Task: estimate the rev-vdW-DF2 result for CoH(tmeda)Cl adsorbed on Al/Co-terminated CoAl(110) (tmeda: tetramethylethylenediamine) (remark: the program warned about an electronic state; some starts fell apart, so it may be short-lived).
Answer: smallest bond length between Co of the adsorbate and Al of the surface 2.42 Å, minimum Co(ads)-Co(surf) bond distance 2.44 Å, smallest bond length between Cl of the adsorbate and Co of the surface 2.33 Å, smallest bond length between Cl of the adsorbate and Al of the surface 2.71 Å, smallest bond length between H of the adsorbate and Co of the surface 1.58 Å and d_max(Co-N) within the adsorbate 2.20 Å